| formula | space group | case | method | remark | result |
|---|---|---|---|---|---|
| the gas-phase dissociative ionization e⁻ + ZrCl2(NEtMe) → ZrCl(NEtMe)⁺ (rearranged) + Cl + 2 e⁻ | - | - | PBE0-D3(BJ)//ωB97X-D3(BJ) | not checked against measurements | thermochemical threshold at 0 K 11.18 eV |
| Ru (0001), bare | - | reaction HfCl4 → HfCl4* (between the inhibitors) at a full inhibitor layer of ethanol (bound by EtOH → C2H5O* + ½ H2; 5.7 per nm²), simulation cell cross-section 1.57 nm² | rev-vdW-DF2//r2SCAN+rVV10 | not checked against measurements; the inhibitors move aside, over an unknown barrier | reaction energy with the products still adsorbed, referenced to the separated reactants -1.60 eV |
| OsAl | Pm-3m | Al on Os's site paired with one Os vacancy | RPBE | the same calculation in r2SCAN missed its lab check on diffusion in compounds; uses lower magnetic states in which it wasn't relaxed | migration energy 2.64 eV; diffusion activation energy Q, E_f + Em, stoichiometric composition at 300 °C 4.84 eV; migration barrier relative to the lowest metastable state along the path 2.51 eV |
| ZnO:Mo (P6₃mc) with [Mo] = 8.8×10²⁰ cm⁻³ (2.08% of Zn sites) | - | without spin-orbit coupling, periodic arrangement of neutral dopant atoms, undoped bulk r2SCAN cell dimensions | LAK on r2SCAN geometries | not checked against measurements | calculated majority-spin in-gap impurity band centroid above the valence band edge 0.77 eV; calculated offset from the valence band maximum to the bottom of the majority-spin in-gap dopant band 0.77 eV; calculated in-gap IB maximum, E_max − Ev (majority spin) 0.77 eV; in-gap impurity band filling (majority spin) 100 %; Mo-projected weight of the in-gap impurity band (majority spin) 67 %; weight of the majority-spin in-gap impurity band on the neighbors of Mo 21 % |
| Mo(C6H6)(CO)3 in the solid state | - | molecular solid crystallizing in P21/m, primitive cell containing 2 formula units | rev-vdW-DF2 | this method missed its lab check on differences between like compounds; probably too high, as the crystal has no thermal expansion or disorder; a very soft mode may overstate the entropy and pressure | entropy of sublimation at 298 K and 1 bar 199 J/(mol K) |
| o-ZrO2 (Pca2₁, polar) | - | (111) film, biaxial in-plane strain of +2% | r2SCAN | not checked against measurements | average clamped static dielectric constant 28.8; κ along the surface normal of the film (static, fixed strain) 27.6; ⟨ε∞⟩ 5.02; static dielectric constant along the long a axis at fixed strain 22.6; ε22^S (static) 31.6; static dielectric constant along the polar c axis at fixed strain 32.1 |
| AlCl(ads) on Al3Ti(110) with Al termination | - | - | r2SCAN+rVV10//rev-vdW-DF2 | the same calculation in rev-vdW-DF2 missed its lab check on binding energies | free energy of adsorption with harmonic vibrational contributions at 200 °C and 10 Pa -1.36 eV; free energy of adsorption with harmonic vibrational contributions at 300 °C and 10 Pa -1.13 eV; free energy of adsorption with harmonic vibrational contributions at 400 °C and 10 Pa -0.90 eV |
| Lu-doped anatase TiO2 with 2 Lu substituting for Ti and 1 oxygen vacancy per 12 formula units | - | relaxed to zero stress, lowest-energy configuration sampled, SG P1, axes as in ideal anatase, a ≤ b | PBEsol on r2SCAN+rVV10 geometries | not checked against measurements | mean Ti Born charge Z* parallel to a 6.07 e; mean Born effective charge Z*bb of Ti 5.29 e; site-averaged BEC of Ti along c 5.30 e; mean Lu Born charge Z* parallel to a 4.15 e; mean Born effective charge Z*bb of Lu 4.06 e; site-averaged BEC of Lu along c 4.14 e |
| product complex of the gas-phase reaction HfCpCl3 + Si(CH3)(OSiH3)3 → Hf(CH3)Cl3 + Si(OSiH3)3(cyclo[CHCHCHCHCH]) | - | singlet; second reactant: a molecular model of a methyl; surface modeled: a low-k organosilicate | PBE0-D3(BJ)//ωB97X-D3(BJ) | not checked against measurements | enthalpy at 298 K with respect to the infinitely separated reactants 134.8 kJ/mol |
| the reaction MoO2Br2* → MoO2Br* + Br* on Mo(110) precovered with 23.2 B per nm² | - | 1.12 nm² cell | harmonic transition-state theory on RPBE//rev-vdW-DF2 | may be too fast, as any rise to the separated fragments isn't counted; the reactant is unbound in this method, so this means little | log10 of the forward rate constant in s⁻¹ at 200 °C 7.5; log10 of the forward rate constant in s⁻¹ at 300 °C 8.3; log10 of the forward rate constant in s⁻¹ at 400 °C 8.9 |
| gas-phase dissociation n-C3F7OCH3 → C2F5 + CH3OCF2 | - | parent molecule: heptafluoropropyl methyl ether | ωB97M-V//ωB97X-D3(BJ) | not checked against measurements | bond dissociation energy (BDE) at 0 K 3.98 eV |
| bond scission in SiHBr3* yielding SiBr3* + H* on hexagonal MoSi2(10-11) terminated by Si atoms | - | - | harmonic transition-state theory on rev-vdW-DF2 | this method missed its lab check on barriers; DFT didn't follow the whole path | log10 of the forward rate constant in s⁻¹ at 200 °C 10.3; log10 of the forward rate constant in s⁻¹ at 300 °C 10.7; log10 of the forward rate constant in s⁻¹ at 400 °C 11.0; log₁₀ of the surface reaction probability per collision from the gas phase at 300 °C -2.0 |
| gas-phase dissociative ionization e⁻ + AsH(tBu) → As(tBu)⁺ (rearranged) + H + 2 e⁻ | - | - | CCSD(T)//ωB97X-D3(BJ) | not checked against measurements | thermochemical threshold at 0 K 10.82 eV |
| gas-phase ligand exchange Si(CH3)3(N(CH3)2) + SiH2Cl2 → SiCl(CH3)3 + SiH2ClN(CH3)2 | - | - | ωB97X-D3(BJ) | - | S(products) − S(reactants) at 298 K and 1 bar -3.0 J/(mol K); ΔZPE of reaction 1.7 kJ/mol |
| near-interface oxygen vacancy in a-HfO2/a-Al2O3 | - | 3.1 Å from interface 2 in a-Al2O3, coordinated by 3 Al | HSE06 | one site in one model; shallow levels aren't counted; the defect moves or rebonds away from this site; a lower structure may be missing | thermodynamically stable charge state with EF at the valence band maximum of amorphous HfO2 2 e; stable charge q with the Fermi energy at the amorphous HfO2 conduction-band edge 0.00 e |
| reaction [In(H2O)6]³⁺ + C6H8N3O2⁻ ⇌ [In(C6H8N3O2)(H2O)3]²⁺ + 3 H2O in aqueous solution | - | ligand, in any protonation state: L-histidinate | ωB97M-V/SMD//B3LYP-D4 with 12 explicit outer waters | this method missed its lab check; the method's mean absolute error on like measurements is 1.8 log units; a structure keeps a stray imaginary mode | log K for binding at 25 °C 13.0; standard Gibbs free energy change for the reaction at 25 °C -74.5 kJ/mol |
| wurtzite Al0.67Sc0.33N with Ca on 12.5% of the cation sites and compensating vacancies on 4.17% of the N sites | - | fully relaxed, one Al26Sc16Ca6N46 SQS, lowest unconstrained polarization switching pathway found for 48 f.u. | r2SCAN+rVV10 | not checked against measurements | switching barrier Eb 32.3 meV per formula unit |
| 4H-SiC | P63mc | O on C's site next to a vacancy of Si, on the hexagonal site of C and the quasi-cubic site of Si, net spin 1 μB at charge -1 and 0 μB at charge -2 | DD-r2SCAN | such barriers missed their lab check, and real ones can be far lower | classical electron capture barrier at charge -1 from the configuration coordinate diagram 0.19 eV; Marcus barrier for electron capture in charge state -1 0.21 eV |
| gaseous Sb(iPr)Cl2⁻ | - | doublet, anion of: dichloro(isopropyl)antimony | ωB97X-D3(BJ) | - | zero-point energy EZP 2.594 eV |
| NaPt3B | P6/mmm | r2SCAN structure | LAK + Boltzmann transport with a constant mean free path | not checked against measurements | orbital magnetoresistance with the field perpendicular to the current (three-axis average, field × mean free path = 100 T nm) 1.4 %; orbital magnetoresistance with the field perpendicular to the current (three-axis average, field × mean free path = 1000 T nm) 44 %; longitudinal orbital magnetoresistance Δρ/ρ at Bℓ = 100 T nm, averaged over three axes 0.30 %; longitudinal orbital magnetoresistance Δρ/ρ at Bℓ = 1000 T nm, averaged over three axes 5.6 % |
| orthorhombic antipolar Hf0.5Zr0.5O2 (space group No. 61, Pbca) containing carbon on 12.5% of its cation sites | - | stress-free, Hf14Zr14C4O64 SQS supercell, one configuration | HSE06 on r2SCAN+rVV10 geometries | not checked against measurements | energy of the highest filled state with respect to the polar Pca2_1 phase's, with the anions as the alignment reference -0.02 eV; conduction band minimum relative to that of the polar Pca21 phase (aligned at the anions) -0.10 eV |
| gas-phase reaction BH2OC(CH3)(CHC(CH3)(O)) → BHOC(CH3)(CHC(CH3)(O)) + H | - | - | ωB97M(2)//PBE0-D3(BJ) | not checked against measurements | reaction enthalpy at 298 K 250.8 kJ/mol |
| Sr-substituted wurtzite Zn0.67Mg0.33O (8.33% cation-site substitution) | - | no applied stress, one quasirandom Zn28Mg16Sr4O48 supercell, single-domain homogeneous reversal by way of the h-BN-type structure | r2SCAN+rVV10 | not checked against measurements | switching barrier Eb 67.4 meV per formula unit; energy difference between the reversed and initial states at fixed dopant positions 1.6 meV per formula unit; spontaneous polarization Ps (half the switched charge along c) 77.1 μC cm⁻² |
| low-density a-InGaZnO4 (ρ = 5.24 g/cm³) | - | O atom (bonded to 2 In and 1 Zn; 2.58 Å from the defect) at an O vacancy holding one H (charge -1; as H on metal; the missing O was bonded to 1 In, 1 Ga and 1 Zn; nearest metals Ga at 1.7 Å, Zn at 1.9 Å, Zn at 2.9 Å, In at 3.2 Å and In at 3.6 Å) | HSE06 on r2SCAN geometries | such values missed their lab check; a learned potential made the glass; it may ionize in a larger cell; metals trap two of the electrons, and in HSE06 such forms are almost never as stable as charge +1; the sign means little, as η is near 1 | ¹⁷O quadrupole coupling constant (C_Q) -5.02 MHz |